Relaxed structures from a DFT study of these cases:
- a 2-atom Nb cluster on α-cristobalite SiO2(101) with 4.9 single silanols per nm²
- a single Nb adatom on α-cristobalite SiO2(101) with 4.9 single silanols per nm²
- a 3-atom Nb cluster on α-cristobalite SiO2(101) with 4.9 single silanols per nm²
- a 4-atom Nb cluster on α-cristobalite SiO2(101) with 4.9 single silanols per nm²
- a 5-atom Nb cluster on α-cristobalite SiO2(101) with 4.9 single silanols per nm²
- a 6-atom Nb cluster on α-cristobalite SiO2(101) with 4.9 single silanols per nm²

They can include metastable forms and reference structures, such as a clean host or a free molecule. Learned potentials proposed many of the starting structures, and made any amorphous part.

A slab (H16Nb2O64Si32), relaxed in r2SCAN+rVV10 with the first 40 atoms held:
114
Lattice="12.8567 0 0 -2.0524 12.6918 0 0 0 26.8" pbc="T T F"
H 7.08 2.814 2
H 3.353 5.987 2
H -0.375 9.16 2
H 8.755 12.333 2
H 1.73 0.184 2.474
H 10.859 3.357 2.474
H 7.132 6.53 2.474
H 3.405 9.703 2.474
O 5.86 1.102 3.332
O 2.133 4.275 3.332
O 11.262 7.448 3.332
O 7.535 10.621 3.332
Si 6.589 2.542 3.355
Si 2.862 5.715 3.355
Si -0.866 8.888 3.355
Si 8.264 12.061 3.355
Si 2.254 0.294 3.843
O 9.267 0.518 3.774
Si 11.383 3.467 3.843
O 5.539 3.691 3.774
Si 7.656 6.64 3.843
O 1.812 6.864 3.774
Si 3.929 9.813 3.843
O 10.941 10.037 3.774
O 0 2.816 3.898
O 9.129 5.989 3.898
O 5.402 9.162 3.898
O 1.675 12.335 3.898
Si 5.232 0.017 4.345
O 2.383 1.84 4.29
Si 1.505 3.19 4.345
O 11.512 5.013 4.29
Si 10.634 6.363 4.345
O 7.785 8.186 4.29
Si 6.907 9.536 4.345
O 4.058 11.359 4.29
O 7.806 2.578 4.414
O 4.078 5.75 4.414
O 0.351 8.923 4.414
O 9.48 12.096 4.414
Si 9.105 1.72 4.848
Si 5.382 4.894 4.843
O 10.409 2.673 4.863
O 6.679 5.853 4.86
Si 1.649 8.061 4.851
O 2.947 9.024 4.865
Si 10.775 11.24 4.851
O -0.769 12.185 4.865
O 1.559 3.835 5.818
O 10.681 7.021 5.817
O 6.932 10.184 5.821
O 5.198 0.598 5.86
O 8.896 1.145 6.338
O 5.232 4.295 6.334
O 1.47 7.451 6.337
O 10.542 10.695 6.352
O 9.286 5.326 7.222
O 0.225 2.108 7.255
Si 0.926 3.561 7.27
Si 10.047 6.752 7.271
O 5.447 8.588 7.262
Si 6.285 9.971 7.281
Si 4.663 0.434 7.375
O 1.807 11.723 7.52
O -0.144 4.723 7.6
O 9.015 7.936 7.633
O 5.318 11.205 7.643
O 3.677 1.671 7.738
Si 9.491 1.342 7.832
Si 5.787 4.583 7.828
O 10.961 0.693 7.931
Si 1.983 7.606 7.864
Si 11.079 10.843 7.87
O -0.305 10.177 7.953
O 7.23 3.918 8.084
O 5.93 6.16 8.112
O 3.469 7.018 8.07
O 9.631 2.908 8.203
Si 8.782 4.27 8.349
Si 5 7.463 8.341
O 2.073 9.174 8.257
O -1.605 12.388 8.333
O 5.889 0.507 8.415
Si 12.465 1.092 8.369
O 2.112 3.674 8.37
O 11.225 6.761 8.383
O 7.467 9.94 8.386
Si 1.204 10.515 8.393
Si -0.347 5.847 8.749
Si 3.467 2.898 8.764
O 4.714 3.908 8.833
O 0.954 6.812 8.829
Si 8.775 9.072 8.763
O 10.064 10.046 8.842
Si 5.141 12.327 8.804
O 8.496 0.59 8.853
O -0.294 1.841 9.798
O 8.988 4.925 9.823
O 5.169 8.019 9.853
O 1.244 10.946 9.988
H 9.884 4.872 10.184
O -0.698 5.12 10.161
H 6.071 8.059 10.195
O 8.401 8.387 10.19
O 3.288 2.282 10.283
H -0.401 4.206 10.274
O 4.833 11.682 10.251
H 8.855 7.576 10.439
H 0.158 1.345 10.566
H 1.359 10.257 10.652
H 5.496 11.133 10.673
Nb 2.444 0.224 10.778
H 3.275 2.873 11.046
Nb 1.537 0.144 12.666

A slab (H16Nb2O64Si32, net moment 2 μB), relaxed in r2SCAN+rVV10 with the first 40 atoms held:
114
Lattice="12.8567 0 0 -2.0524 12.6918 0 0 0 26.8" pbc="T T F"
H 7.08 2.814 2
H 3.353 5.987 2
H -0.375 9.16 2
H 8.755 12.333 2
H 1.73 0.184 2.474
H 10.859 3.357 2.474
H 7.132 6.53 2.474
H 3.405 9.703 2.474
O 5.86 1.102 3.332
O 2.133 4.275 3.332
O 11.262 7.448 3.332
O 7.535 10.621 3.332
Si 6.589 2.542 3.355
Si 2.862 5.715 3.355
Si -0.866 8.888 3.355
Si 8.264 12.061 3.355
Si 2.254 0.294 3.843
O 9.267 0.518 3.774
Si 11.383 3.467 3.843
O 5.539 3.691 3.774
Si 7.656 6.64 3.843
O 1.812 6.864 3.774
Si 3.929 9.813 3.843
O 10.941 10.037 3.774
O 0 2.816 3.898
O 9.129 5.989 3.898
O 5.402 9.162 3.898
O 1.675 12.335 3.898
Si 5.232 0.017 4.345
O 2.383 1.84 4.29
Si 1.505 3.19 4.345
O 11.512 5.013 4.29
Si 10.634 6.363 4.345
O 7.785 8.186 4.29
Si 6.907 9.536 4.345
O 4.058 11.359 4.29
O 7.806 2.578 4.414
O 4.078 5.75 4.414
O 0.351 8.923 4.414
O 9.48 12.096 4.414
Si 9.098 1.718 4.841
Si 1.653 8.068 4.842
Si 10.781 11.239 4.849
O 10.411 2.662 4.867
Si 5.384 4.888 4.865
O 6.676 5.856 4.86
O 2.954 9.023 4.864
O -0.778 12.2 4.864
O 5.268 0.675 5.815
O 1.475 3.827 5.841
O 10.622 6.975 5.837
O 6.957 10.204 5.811
O 8.844 1.07 6.295
O 1.469 7.487 6.337
O 5.25 4.314 6.37
O 10.623 10.66 6.352
O 5.594 8.468 7.198
Si 6.301 9.92 7.249
O 1.737 11.741 7.225
Si 4.61 0.444 7.262
Si 0.895 3.635 7.334
Si 10.018 6.757 7.318
O 0.08 2.233 7.378
O 9.28 5.342 7.453
O 3.62 1.663 7.616
O 5.214 11.063 7.591
O 9.007 7.983 7.662
Si 9.366 1.259 7.804
O -0.079 4.851 7.777
Si 2.044 7.752 7.826
O 10.862 0.626 7.945
Si 5.793 4.492 7.902
Si -1.725 10.878 7.873
O 3.497 7.098 8.024
O 7.242 3.861 8.15
O -0.259 10.26 8.129
O 9.521 2.81 8.199
O 2.173 9.323 8.155
O -1.612 12.455 8.232
Si 12.358 1.066 8.329
O 5.872 6.074 8.264
Si 5.038 7.443 8.326
Si 1.288 10.661 8.349
O 5.777 0.412 8.383
O 2.1 3.651 8.408
O 11.272 6.941 8.351
O 7.459 9.984 8.379
Si 8.747 4.336 8.693
Si 5.015 12.197 8.734
O 8.383 0.443 8.803
Si 3.419 2.784 8.77
Si -0.287 6.102 8.778
O 1.025 7.026 8.847
Si 8.791 9.155 8.759
O 10.074 10.131 8.843
O 4.701 3.754 8.853
H 7.966 6.475 9.632
O 5.184 8.165 9.786
O 1.523 11.284 9.832
O 12.316 1.617 9.892
O 8.191 5.572 9.895
O 3.047 2.087 10.192
H 6.023 8.054 10.247
O 8.439 8.505 10.216
H 2.436 11.269 10.152
O 4.648 11.48 10.151
H 0.316 1.768 10.313
H 4.997 10.593 10.292
H 3.513 1.284 10.44
Nb 10.258 2.954 10.355
O -0.577 5.683 10.366
H 9.14 8.022 10.681
H 0.06 5.094 10.791
Nb 10.099 5.115 10.789

A slab (H16Nb2O64Si32, net moment 2 μB), relaxed in r2SCAN+rVV10 with the first 40 atoms held:
114
Lattice="12.8567 0 0 -2.0524 12.6918 0 0 0 26.8" pbc="T T F"
H 7.08 2.814 2
H 3.353 5.987 2
H -0.375 9.16 2
H 8.755 12.333 2
H 1.73 0.184 2.474
H 10.859 3.357 2.474
H 7.132 6.53 2.474
H 3.405 9.703 2.474
O 5.86 1.102 3.332
O 2.133 4.275 3.332
O 11.262 7.448 3.332
O 7.535 10.621 3.332
Si 6.589 2.542 3.355
Si 2.862 5.715 3.355
Si -0.866 8.888 3.355
Si 8.264 12.061 3.355
Si 2.254 0.294 3.843
O 9.267 0.518 3.774
Si 11.383 3.467 3.843
O 5.539 3.691 3.774
Si 7.656 6.64 3.843
O 1.812 6.864 3.774
Si 3.929 9.813 3.843
O 10.941 10.037 3.774
O 0 2.816 3.898
O 9.129 5.989 3.898
O 5.402 9.162 3.898
O 1.675 12.335 3.898
Si 5.232 0.017 4.345
O 2.383 1.84 4.29
Si 1.505 3.19 4.345
O 11.512 5.013 4.29
Si 10.634 6.363 4.345
O 7.785 8.186 4.29
Si 6.907 9.536 4.345
O 4.058 11.359 4.29
O 7.806 2.578 4.414
O 4.078 5.75 4.414
O 0.351 8.923 4.414
O 9.48 12.096 4.414
Si 9.099 1.718 4.841
Si 1.653 8.067 4.844
O 10.411 2.663 4.866
Si 5.384 4.888 4.866
O 6.676 5.857 4.86
O 2.953 9.022 4.865
Si 10.781 11.24 4.85
O -0.777 12.2 4.863
O 5.27 0.675 5.815
O 1.477 3.832 5.838
O 10.615 6.981 5.832
O 6.954 10.201 5.812
O 8.85 1.07 6.295
O 1.468 7.489 6.341
O 5.25 4.316 6.372
O 10.625 10.666 6.356
O 5.581 8.48 7.208
O 1.739 11.745 7.229
Si 4.611 0.449 7.261
Si 0.897 3.636 7.33
Si 10.016 6.763 7.315
Si 6.298 9.927 7.252
O 0.088 2.231 7.368
O 9.272 5.352 7.454
O 3.621 1.668 7.61
O 5.22 11.079 7.593
O 9.009 7.992 7.664
Si 9.371 1.276 7.803
O -0.086 4.848 7.763
Si 2.035 7.754 7.833
Si 5.79 4.497 7.904
Si -1.728 10.886 7.878
O 10.863 0.636 7.958
O 3.488 7.101 8.039
O -0.262 10.269 8.138
O 9.534 2.831 8.175
O 7.239 3.87 8.159
O 2.165 9.325 8.162
O -1.615 12.462 8.243
Si 12.361 1.077 8.332
O 5.867 6.081 8.265
O 11.277 6.937 8.335
Si 5.031 7.449 8.334
O 5.776 0.422 8.384
O 2.102 3.655 8.4
O 7.457 9.989 8.382
Si 1.287 10.667 8.353
Si 8.745 4.346 8.696
Si 5.02 12.214 8.734
O 8.382 0.468 8.805
Si 3.417 2.786 8.767
Si -0.292 6.085 8.776
Si 8.79 9.16 8.762
O 10.072 10.139 8.847
O 4.698 3.758 8.855
O 1.013 7.029 8.857
H 7.963 6.484 9.633
O 5.18 8.164 9.797
O 1.527 11.29 9.837
O 12.323 1.652 9.887
O 8.216 5.588 9.895
H 2.444 11.286 10.147
O 3.048 2.082 10.185
H 6.028 8.066 10.247
O 8.435 8.512 10.219
O 4.653 11.498 10.152
H 0.319 1.884 10.28
Nb 10.274 2.976 10.331
H 5.012 10.616 10.3
H 3.492 1.26 10.414
O -0.515 5.632 10.366
H 9.13 8.013 10.678
Nb 10.129 5.123 10.793
H 0.086 6.056 10.992

A slab (H16Nb2O64Si32), relaxed in r2SCAN+rVV10 with the first 40 atoms held:
114
Lattice="12.8567 0 0 -2.0524 12.6918 0 0 0 26.8" pbc="T T F"
H 7.08 2.814 2
H 3.353 5.987 2
H -0.375 9.16 2
H 8.755 12.333 2
H 1.73 0.184 2.474
H 10.859 3.357 2.474
H 7.132 6.53 2.474
H 3.405 9.703 2.474
O 5.86 1.102 3.332
O 2.133 4.275 3.332
O 11.262 7.448 3.332
O 7.535 10.621 3.332
Si 6.589 2.542 3.355
Si 2.862 5.715 3.355
Si -0.866 8.888 3.355
Si 8.264 12.061 3.355
Si 2.254 0.294 3.843
O 9.267 0.518 3.774
Si 11.383 3.467 3.843
O 5.539 3.691 3.774
Si 7.656 6.64 3.843
O 1.812 6.864 3.774
Si 3.929 9.813 3.843
O 10.941 10.037 3.774
O 0 2.816 3.898
O 9.129 5.989 3.898
O 5.402 9.162 3.898
O 1.675 12.335 3.898
Si 5.232 0.017 4.345
O 2.383 1.84 4.29
Si 1.505 3.19 4.345
O 11.512 5.013 4.29
Si 10.634 6.363 4.345
O 7.785 8.186 4.29
Si 6.907 9.536 4.345
O 4.058 11.359 4.29
O 7.806 2.578 4.414
O 4.078 5.75 4.414
O 0.351 8.923 4.414
O 9.48 12.096 4.414
Si 1.648 8.065 4.846
Si 10.783 11.24 4.85
Si 9.104 1.719 4.855
O 10.407 2.674 4.864
Si 5.373 4.893 4.85
O 6.681 5.843 4.867
O 2.956 9.015 4.865
O -0.773 12.195 4.863
O 5.273 0.665 5.819
O 1.526 3.836 5.821
O 10.664 6.978 5.838
O 6.945 10.147 5.84
O 5.133 4.339 6.349
O 1.417 7.491 6.334
O 8.91 1.151 6.357
O 10.613 10.665 6.351
O 0.095 2.149 7.224
O 1.844 11.61 7.199
Si 4.628 0.361 7.262
Si 0.88 3.565 7.272
O 9.254 5.3 7.274
Si 10.058 6.709 7.307
O 5.549 8.432 7.252
Si 6.316 9.862 7.295
O 3.564 1.515 7.626
O -0.136 4.758 7.646
O 9.047 7.926 7.664
O 5.283 11.044 7.661
Si 1.953 7.661 7.849
Si 9.411 1.311 7.89
Si 5.648 4.432 7.877
Si -1.715 10.886 7.866
O 7.139 3.833 7.978
O 3.421 6.995 7.969
O 10.892 0.706 8.078
O -0.25 10.256 8.089
O -1.611 12.446 8.249
O 9.503 2.868 8.327
Si 8.659 4.24 8.345
Si 4.926 7.405 8.336
O 2.126 9.214 8.256
O 5.801 0.385 8.374
Si 12.428 1.112 8.358
O 2.061 3.553 8.373
O 5.766 5.995 8.357
O 11.217 6.718 8.421
O 7.491 9.873 8.412
Si 1.303 10.599 8.351
O 8.39 0.489 8.837
Si 3.341 2.652 8.761
O 4.646 3.607 8.825
Si -0.307 5.879 8.812
O 0.941 6.904 8.838
Si 8.859 9.09 8.764
O 10.099 10.113 8.837
Si 5.05 12.205 8.771
O -0.287 1.787 9.828
O 8.785 5.005 9.784
O 5.163 8.104 9.793
O 1.513 11.3 9.806
H 0.605 1.87 10.188
O 2.964 1.957 10.179
O 8.702 8.387 10.244
H 2.406 11.25 10.173
O 4.673 11.532 10.203
O -0.399 5.224 10.28
H 3.321 1.081 10.361
H 11.996 4.388 10.388
Nb 7.102 6.648 10.367
H 5.116 10.714 10.453
H 8.321 4.675 10.617
H 5.064 7.533 10.659
H 9.168 8.732 11.012
Nb 6.43 5.907 12.251

A slab (H16Nb2O64Si32), relaxed in r2SCAN+rVV10 with the first 40 atoms held:
114
Lattice="12.8567 0 0 -2.0524 12.6918 0 0 0 26.8" pbc="T T F"
H 7.08 2.814 2
H 3.353 5.987 2
H -0.375 9.16 2
H 8.755 12.333 2
H 1.73 0.184 2.474
H 10.859 3.357 2.474
H 7.132 6.53 2.474
H 3.405 9.703 2.474
O 5.86 1.102 3.332
O 2.133 4.275 3.332
O 11.262 7.448 3.332
O 7.535 10.621 3.332
Si 6.589 2.542 3.355
Si 2.862 5.715 3.355
Si -0.866 8.888 3.355
Si 8.264 12.061 3.355
Si 2.254 0.294 3.843
O 9.267 0.518 3.774
Si 11.383 3.467 3.843
O 5.539 3.691 3.774
Si 7.656 6.64 3.843
O 1.812 6.864 3.774
Si 3.929 9.813 3.843
O 10.941 10.037 3.774
O 0 2.816 3.898
O 9.129 5.989 3.898
O 5.402 9.162 3.898
O 1.675 12.335 3.898
Si 5.232 0.017 4.345
O 2.383 1.84 4.29
Si 1.505 3.19 4.345
O 11.512 5.013 4.29
Si 10.634 6.363 4.345
O 7.785 8.186 4.29
Si 6.907 9.536 4.345
O 4.058 11.359 4.29
O 7.806 2.578 4.414
O 4.078 5.75 4.414
O 0.351 8.923 4.414
O 9.48 12.096 4.414
Si 9.102 1.718 4.846
Si 5.379 4.892 4.849
Si 10.777 11.241 4.844
O 10.409 2.669 4.865
O 6.681 5.848 4.864
Si 1.65 8.065 4.855
O 2.952 9.021 4.865
O -0.773 12.191 4.867
O 5.272 0.644 5.832
O 1.551 3.809 5.836
O 10.646 7.003 5.828
O 6.929 10.175 5.825
O 8.883 1.117 6.325
O 5.199 4.305 6.343
O 10.552 10.681 6.341
O 1.455 7.494 6.355
O 0.158 2.101 7.246
O 5.532 8.469 7.237
Si 4.684 0.358 7.304
Si 0.933 3.527 7.295
O 9.322 5.267 7.268
Si 10.042 6.713 7.296
Si 6.304 9.891 7.284
O 1.853 11.628 7.261
O 3.651 1.55 7.679
O -0.094 4.705 7.677
O 8.986 7.866 7.695
O 5.281 11.075 7.673
Si 9.437 1.29 7.832
O 10.91 0.622 7.948
Si 5.76 4.504 7.85
Si 1.987 7.643 7.879
O -0.269 10.177 7.947
Si 11.105 10.794 7.851
O 7.22 3.849 8.028
O 3.463 7.02 8.035
O 9.613 2.842 8.221
O 5.873 6.062 8.239
Si 12.409 1.054 8.313
Si 4.997 7.415 8.35
O 2.094 9.199 8.319
Si 1.252 10.571 8.328
O -1.62 12.36 8.317
O 5.851 0.376 8.41
O 2.111 3.517 8.408
Si 8.759 4.209 8.365
O 11.247 6.754 8.373
O 7.489 9.882 8.379
O 8.442 0.526 8.835
Si 3.474 2.728 8.766
O 4.725 3.735 8.835
Si -0.323 5.872 8.783
O 0.975 6.835 8.845
Si 8.803 9.042 8.794
O 10.101 10.005 8.82
Si 5.122 12.219 8.816
O -0.215 1.733 9.783
O 5.098 8.063 9.833
O 1.369 11.336 9.769
O 8.864 4.808 9.861
H 9.739 4.976 10.227
O -0.695 5.216 10.222
H 5.967 8.125 10.243
O 3.301 2.037 10.253
O 8.543 8.41 10.263
O 5.016 11.602 10.301
Nb 1.72 0.275 10.362
H -0.265 4.393 10.473
H 4.403 10.879 10.456
H 12.489 1.167 10.624
H 0.886 11.004 10.594
H 3.801 2.365 11.007
H 9.101 8.699 10.988
Nb -1.001 12.166 12.222

A slab (H16Nb2O64Si32, net moment 2 μB), relaxed in r2SCAN+rVV10 with the first 40 atoms held:
114
Lattice="12.8567 0 0 -2.0524 12.6918 0 0 0 26.8" pbc="T T F"
H 7.08 2.814 2
H 3.353 5.987 2
H -0.375 9.16 2
H 8.755 12.333 2
H 1.73 0.184 2.474
H 10.859 3.357 2.474
H 7.132 6.53 2.474
H 3.405 9.703 2.474
O 5.86 1.102 3.332
O 2.133 4.275 3.332
O 11.262 7.448 3.332
O 7.535 10.621 3.332
Si 6.589 2.542 3.355
Si 2.862 5.715 3.355
Si -0.866 8.888 3.355
Si 8.264 12.061 3.355
Si 2.254 0.294 3.843
O 9.267 0.518 3.774
Si 11.383 3.467 3.843
O 5.539 3.691 3.774
Si 7.656 6.64 3.843
O 1.812 6.864 3.774
Si 3.929 9.813 3.843
O 10.941 10.037 3.774
O 0 2.816 3.898
O 9.129 5.989 3.898
O 5.402 9.162 3.898
O 1.675 12.335 3.898
Si 5.232 0.017 4.345
O 2.383 1.84 4.29
Si 1.505 3.19 4.345
O 11.512 5.013 4.29
Si 10.634 6.363 4.345
O 7.785 8.186 4.29
Si 6.907 9.536 4.345
O 4.058 11.359 4.29
O 7.806 2.578 4.414
O 4.078 5.75 4.414
O 0.351 8.923 4.414
O 9.48 12.096 4.414
Si 1.653 8.068 4.845
Si 9.1 1.726 4.852
O 10.418 2.66 4.867
Si 5.378 4.891 4.855
O 6.681 5.846 4.864
O 2.953 9.024 4.863
Si 10.778 11.234 4.855
O -0.779 12.196 4.865
O 5.263 0.654 5.825
O 1.478 3.809 5.846
O 10.697 6.985 5.825
O 6.952 10.181 5.82
O 1.484 7.48 6.338
O 10.588 10.638 6.345
O 8.841 1.218 6.367
O 5.178 4.316 6.35
O 9.4 5.151 7.179
O 5.567 8.419 7.182
O 1.74 11.671 7.21
Si 4.607 0.377 7.268
Si 0.922 3.559 7.339
Si 10.039 6.639 7.255
Si 6.314 9.853 7.261
O 0.184 2.111 7.37
O 3.607 1.584 7.641
O 8.95 7.79 7.573
O 5.255 11.014 7.629
O -0.105 4.724 7.798
Si 2.02 7.708 7.848
Si 9.348 1.302 7.895
Si 5.74 4.478 7.866
Si 11.068 10.758 7.887
O 10.846 0.694 7.957
O 7.223 3.871 7.994
O 3.479 7.073 8.078
O -0.29 10.202 8.093
O 2.133 9.273 8.216
Si 12.371 1.011 8.345
O 5.842 6.033 8.288
Si 5.029 7.42 8.347
Si 1.247 10.617 8.346
O -1.723 12.322 8.318
O 5.776 0.343 8.385
O 2.135 3.618 8.402
Si 8.731 4.303 8.421
O 11.209 6.765 8.375
O 7.485 9.848 8.374
O 9.473 2.809 8.515
Si 8.764 8.913 8.733
O 8.366 0.427 8.832
Si 3.429 2.721 8.781
O 4.733 3.67 8.843
Si -0.309 5.987 8.793
O 0.979 6.944 8.818
O 10.057 9.894 8.804
Si 5.02 12.145 8.761
O 8.899 5.213 9.717
O 5.235 8.149 9.791
O 1.447 11.287 9.815
O 12.337 1.613 9.879
H 8.616 7.19 10.122
O 8.424 8.148 10.122
O 3.053 2.052 10.211
H 6.12 8.061 10.173
H 2.339 11.228 10.184
O 4.66 11.441 10.181
H 0.314 1.811 10.325
H 4.999 10.551 10.33
H 3.461 1.214 10.448
O -0.573 5.534 10.363
H 0.073 4.918 10.737
Nb 10.393 2.51 10.898
Nb 10.278 4.627 11.204
H 8.948 3.33 11.868

A slab (H16Nb2O64Si32, net moment 2 μB), relaxed in PBEsol with the first 40 atoms held:
114
Lattice="12.8567 0 0 -2.0524 12.6918 0 0 0 26.8" pbc="T T F"
H 7.08 2.814 2
H 3.353 5.987 2
H -0.375 9.16 2
H 8.755 12.333 2
H 1.73 0.184 2.474
H 10.859 3.357 2.474
H 7.132 6.53 2.474
H 3.405 9.703 2.474
O 5.86 1.102 3.332
O 2.133 4.275 3.332
O 11.262 7.448 3.332
O 7.535 10.621 3.332
Si 6.589 2.542 3.355
Si 2.862 5.715 3.355
Si -0.866 8.888 3.355
Si 8.264 12.061 3.355
Si 2.254 0.294 3.843
O 9.267 0.518 3.774
Si 11.383 3.467 3.843
O 5.539 3.691 3.774
Si 7.656 6.64 3.843
O 1.812 6.864 3.774
Si 3.929 9.813 3.843
O 10.941 10.037 3.774
O 0 2.816 3.898
O 9.129 5.989 3.898
O 5.402 9.162 3.898
O 1.675 12.335 3.898
Si 5.232 0.017 4.345
O 2.383 1.84 4.29
Si 1.505 3.19 4.345
O 11.512 5.013 4.29
Si 10.634 6.363 4.345
O 7.785 8.186 4.29
Si 6.907 9.536 4.345
O 4.058 11.359 4.29
O 7.806 2.578 4.414
O 4.078 5.75 4.414
O 0.351 8.923 4.414
O 9.48 12.096 4.414
Si 9.1 1.716 4.856
O 10.416 2.663 4.884
Si 5.386 4.888 4.881
O 6.684 5.856 4.876
Si 1.656 8.068 4.856
O 2.961 9.025 4.88
Si 10.784 11.239 4.864
O -0.771 12.202 4.88
O 5.278 0.677 5.82
O 10.627 6.962 5.85
O 6.964 10.198 5.822
O 1.468 3.815 5.857
O 8.842 1.077 6.325
O 5.239 4.34 6.404
O 1.474 7.506 6.368
O 10.63 10.672 6.382
O 5.587 8.45 7.21
O 1.709 11.741 7.218
Si 4.597 0.442 7.262
Si 10.008 6.764 7.336
Si 6.293 9.91 7.259
O 0.04 2.241 7.41
Si 0.885 3.632 7.359
O 9.231 5.362 7.481
O 3.603 1.671 7.593
O 9.003 8.013 7.64
O 5.194 11.058 7.579
O -0.084 4.863 7.801
Si 9.339 1.258 7.854
Si 2.021 7.78 7.875
Si -1.739 10.897 7.919
O 10.836 0.618 8.015
Si 5.761 4.504 7.954
O 3.475 7.123 8.109
O 7.215 3.869 8.21
O 2.164 9.353 8.221
O -0.272 10.283 8.216
O 9.494 2.818 8.259
O -1.625 12.476 8.293
O 5.756 0.415 8.4
Si 12.333 1.084 8.392
O 5.842 6.084 8.362
O 11.255 6.958 8.383
Si 5.024 7.472 8.389
O 7.438 9.991 8.412
Si 1.282 10.702 8.399
O 2.082 3.638 8.45
Si 8.721 4.364 8.739
Si 4.983 12.171 8.748
Si 3.4 2.749 8.796
Si -0.306 6.102 8.824
Si 8.778 9.152 8.774
O 8.35 0.429 8.852
O 4.673 3.742 8.902
O 0.992 7.057 8.895
O 10.055 10.145 8.891
H 7.953 6.483 9.781
O 5.199 8.254 9.827
O 1.565 11.382 9.859
O 12.306 1.643 9.962
O 8.173 5.551 10.001
H 2.51 11.354 10.137
O 4.577 11.41 10.143
O 3.045 1.984 10.194
H 6.085 8.192 10.236
O 8.413 8.46 10.222
H 4.858 10.473 10.207
H 3.376 1.072 10.296
H 0.325 1.811 10.367
Nb 10.292 3.001 10.361
O -0.57 5.678 10.427
H -0.203 4.807 10.715
H 9.135 7.973 10.68
Nb 10.123 5.136 10.79

A slab (H16Nb2O64Si32, net moment 2 μB), relaxed in rev-vdW-DF2 with the first 40 atoms held:
114
Lattice="12.8567 0 0 -2.0524 12.6918 0 0 0 26.8" pbc="T T F"
H 7.08 2.814 2
H 3.353 5.987 2
H -0.375 9.16 2
H 8.755 12.333 2
H 1.73 0.184 2.474
H 10.859 3.357 2.474
H 7.132 6.53 2.474
H 3.405 9.703 2.474
O 5.86 1.102 3.332
O 2.133 4.275 3.332
O 11.262 7.448 3.332
O 7.535 10.621 3.332
Si 6.589 2.542 3.355
Si 2.862 5.715 3.355
Si -0.866 8.888 3.355
Si 8.264 12.061 3.355
Si 2.254 0.294 3.843
O 9.267 0.518 3.774
Si 11.383 3.467 3.843
O 5.539 3.691 3.774
Si 7.656 6.64 3.843
O 1.812 6.864 3.774
Si 3.929 9.813 3.843
O 10.941 10.037 3.774
O 0 2.816 3.898
O 9.129 5.989 3.898
O 5.402 9.162 3.898
O 1.675 12.335 3.898
Si 5.232 0.017 4.345
O 2.383 1.84 4.29
Si 1.505 3.19 4.345
O 11.512 5.013 4.29
Si 10.634 6.363 4.345
O 7.785 8.186 4.29
Si 6.907 9.536 4.345
O 4.058 11.359 4.29
O 7.806 2.578 4.414
O 4.078 5.75 4.414
O 0.351 8.923 4.414
O 9.48 12.096 4.414
Si 9.099 1.714 4.861
O 10.419 2.664 4.894
Si 5.385 4.884 4.885
O 6.684 5.857 4.887
Si 1.654 8.065 4.86
O 2.962 9.023 4.891
Si 10.782 11.235 4.869
O -0.769 12.201 4.89
O 5.27 0.683 5.825
O 6.96 10.208 5.823
O 1.48 3.836 5.85
O 10.625 6.971 5.852
O 8.833 1.068 6.326
O 5.238 4.299 6.397
O 1.455 7.479 6.363
O 10.616 10.647 6.379
O 5.597 8.451 7.218
O 1.744 11.723 7.246
Si 4.607 0.444 7.28
Si 0.889 3.635 7.348
Si 10.013 6.761 7.343
Si 6.296 9.918 7.267
O 0.082 2.218 7.386
O 9.271 5.337 7.496
O 3.592 1.658 7.631
O 5.19 11.06 7.604
O 8.991 7.994 7.67
Si 9.381 1.238 7.842
O -0.111 4.848 7.784
Si 5.799 4.467 7.937
Si 2.049 7.733 7.859
Si -1.714 10.863 7.908
O 10.877 0.574 7.958
O 3.502 7.048 8.039
O 7.252 3.811 8.173
O 2.21 9.308 8.204
O -0.248 10.217 8.157
O 9.572 2.79 8.271
O 5.901 6.057 8.311
O -1.571 12.446 8.275
O 5.776 0.436 8.415
Si 12.369 1.05 8.361
O 2.09 3.671 8.443
O 11.264 6.958 8.396
Si 5.043 7.424 8.361
O 7.449 10.002 8.417
Si 1.302 10.645 8.39
Si 8.751 4.318 8.743
Si 3.401 2.773 8.808
Si -0.296 6.092 8.815
Si 8.783 9.154 8.796
Si 5.005 12.189 8.768
O 8.392 0.424 8.858
O 4.703 3.734 8.907
O 1.029 7.012 8.898
O 10.08 10.128 8.899
H 7.936 6.433 9.762
O 5.166 8.162 9.83
O 12.309 1.618 9.93
O 1.526 11.285 9.881
O 8.148 5.507 10
O 3.007 2.062 10.231
H 2.452 11.268 10.202
O 4.613 11.456 10.186
H 6.008 8.046 10.306
O 8.421 8.484 10.257
H 4.944 10.547 10.307
H 0.319 1.78 10.355
O -0.581 5.638 10.409
H 3.439 1.22 10.453
Nb 10.207 2.922 10.491
H 9.145 8.028 10.736
H 0.023 4.97 10.792
Nb 10.102 5.075 10.85
